DFT results

## gaseous BBrI2, name: bromodiiodoborane
ωB97M-V without VV10//ωB97X-D3(BJ) results
remark: not checked against measurements
electronic contribution to the mean static polarizability: 15.6 Å3